Simulation summary

Within LDA on r²SCAN+rVV10 geometries, a wurtzite Al0.75Sc0.25N(0001) capacitor with B-terminated ZrB2(0001) electrodes under short-circuit boundary conditions (single-domain ordered alloy film of 8 cation planes, less abundant cation in zigzag chains, atomically sharp contacts to AlB2-type ZrB2 strained to the film) (remark: not checked against measurements) is found to have an out-of-plane electric field E_film (negative if opposed to the polarization P) of 6.1 MV/cm.